crystal & symmetry & method & remark & energy relative to the P-6m2 structure [meV/atom] \\
\hline
rhombohedral InSe & - & WC & doubtful: it includes the strain energy of another functional's geometry & -0.55 \\
GaInN$_{2}$ & I$\bar{4}$2d & PET-OMAD-S (machine-learned potential) & - & -274.4 \\